{"compound": "gas-phase ion-pair formation e⁻ + SbMe2(NEtMe) → SbMe2⁻ + NEtMe⁺ (rearranged) + e⁻", "method": "B2GP-PLYP-D3(BJ)//ωB97X-D3(BJ)", "remark": "not checked against measurements", "0 K thermochemical threshold energy [eV]": 6.60}
{"compound": "S monomer on Ag(111)", "method": "RPBE", "remark": "the same calculation in r2SCAN+rVV10 missed its lab check on barriers", "hopping barrier along the easiest diffusion direction [eV]": 0.188}
{"compound": "interstitial H atom near the interface of a GeO2 layer on Ge(110)", "system": "d = 2.4 Å into Ge from interface 2, 2-fold Ge coordination for q = +1, 1-fold for q = -1", "method": "HSE06", "remark": "one site in one model; a metastable level; this method missed its lab check; includes rebonding", "1D configuration coordinate offset ΔQ, charge states 0/-1 [amu^½ Å]": 10.1}
{"compound": "reaction Ru(C6H6)(tmm)* → Ru(CH2C(CH)CH2)(C6H6)* + H* on Ru(0001) precovered with 7.5 CO per nm²", "system": "1.59 nm² cell, tmm: trimethylenemethane", "method": "optB88-vdW//rev-vdW-DF2", "remark": "the same calculation in rev-vdW-DF2 missed its lab check on clean surfaces' barriers; any barrier to entering the layer is left out", "energy of the activated complex relative to the reactant in the gas phase [eV]": -1.27}
{"compound": "Ta30Si45C25 (amorphous)", "system": "melt-quenched, frozen ions", "method": "r²SCAN + Kubo-Greenwood on PBEsol geometries", "remark": "this method missed its lab check on glasses; glasses richer in Si come out far too low; some light atoms bonded to each other; not fully relaxed; a learned potential made the glass", "resistivity at 0 K [uOhm cm]": 208}
{"compound": "CH3OH* → CH3* + OH* step on acac-precovered Mo(321) (1.8 acac nm⁻²)", "system": "1.67 nm² cell, acac: acetylacetonate", "method": "r²SCAN+rVV10//rev-vdW-DF2", "remark": "the same calculation in rev-vdW-DF2 missed its lab check on clean surfaces' barriers; the layer has a lower arrangement that the search missed; the program warned about an electronic state", "transition-state energy relative to the adsorbed reactant [eV]": 0.82, "reverse reaction barrier with respect to separately adsorbed products [eV]": 3.29}
{"compound": "bixbyite indium(III) oxide", "space_group": "Ia-3", "system": "substitutional Te on the O site (Te(O)), μ_tot(q = +5) = 1 μB, μ_tot(q = +4) = 0 μB", "method": "DD-r²SCAN", "remark": "one charge is never the lowest (negative U); it has rearranged away from the named sites; an unsure charge correction; such barriers missed their lab check, and real ones can be far lower", "Marcus barrier height for electron trapping at the defect with charge +5 [eV]": 0.65}
{"compound": "amorphous In-Ga-Zn-O (In:Ga:Zn = 2:1:3)", "system": "Zn atom (with a share of the trapped electrons; neighbours O at 1.91, 2.01 and 2.07 Å; nearest metal In at 2.54 Å; 3.07 Å from the defect) at interstitial H (charge -1; as a hydroxyl; nearest metals Zn at 2.3 Å, Zn at 2.4 Å, Zn at 2.5 Å, Zn at 2.6 Å and In at 2.8 Å)", "method": "HSE06 on r²SCAN geometries", "remark": "such values missed their lab check; a learned potential made the glass; metals trap two of the electrons, and in HSE06 such forms are almost never as stable as charge +1; includes a lasting rearrangement of the glass", "⁶⁷Zn quadrupole coupling C_Q (eQV_zz/h) [MHz]": -22.3, "electric-field-gradient (EFG) asymmetry η": 0.20}